Simulation summary

Within r2SCAN meta-GGA, a neutral vacancy on the Mg sublattice in Mg₂Ni₃Si Laves phase (24-site supercell, all Δμ = 0 relative to the elemental phases) is found to have a defect formation enthalpy ΔHf of 2.08 eV.
Within DFT (PBEsol), a slab cut parallel to the (110) plane of Ti₄AgZn (t ≈ 8 Å, outermost Ag atoms replaced with Li) (remark: doubtful: the cells may be in different spin or electronic states, so their differences needn't come from the stated change) is found to have an E_vac − EF of 3.92 eV.
Within v2-sregTM, PtGeS₂Se (space group #12) is found to have a computed maximum gap around the Fermi energy of 1.074 eV and a computed energy gap between occupied and unoccupied states of 1.074 eV.
Sr₆CuAg₅Zn₆ (space group #189) was studied in PET-OMat-S (machine-learned potential), where its Γ-point frequency of the computational cell's topmost phonon branch equals 151.5 1/cm and its ΔH_mix relative to SrAgZn (P-62m) and SrCuZn (P-62m) equals -4.610 meV atom⁻¹.
V₁₀CuAu (space group #12) was studied in PET-OMAD-S (machine-learned potential), where its mean atomic volume equals 13.1 A^3/atom.
Ga substituting for Si (4-fold site) in Sr2MgAu4Si3 (space group P-4m2) (1 in 12) was studied in DFT (PBEsol), where its energy of substitution equals -0.14 eV.
Within SevenNet-0+D3(BJ) (machine-learned potential), a neutral vacancy on the O sublattice (next to 1 Al and 2 Nb) in aluminium niobate (AlNbO₄) (space group #18) (24-site supercell, all Δμ = 0 relative to the elemental phases) is found to have a defect formation enthalpy ΔHf of 5.11 eV.
A neutral vacancy on the Al sublattice (next to 8 Fe and 2 Ga) in ordered Fe₅Ga₀.₅Al₂.₅ (space group #5) (32 atoms/cell) was studied in SOGGA11, where its electronic density of states near the Fermi level (within about 0.4 eV) equals 0.923 states/eV per atom, its spin polarization near EF equals -27.49 %, its net spin magnetic moment per cell equals 37.64 μ_B and its maximum local spin moment equals 2.072 μ_B.
BaCuAs (space group #109) was studied in HSE06 hybrid DFT, where its lattice constant a equals 4.469 Å, its c-axis length equals 15.11 Å, its D_calc equals 6.072 g/cc, its ⟨dNN⟩ equals 2.800 Å and its shortest nearest-neighbor distance equals 2.525 Å.
HfSc5Ru8In2 (space group P2/m) was studied in r2SCAN+SOC (remark: doubtful: it includes the strain energy of another functional's geometry), where its ΔEf equals -0.52 eV atom⁻¹.
The (010) surface of PbSnS2 (space group C2/m) (6.2 Å film) was studied in HISS, where its ionization energy equals 4.43 eV.
Within PET-MAD-S 1.6 (machine-learned potential), HgZn₃Se₃Te (space group #6) is found to have an incompressibility of 52 GPa.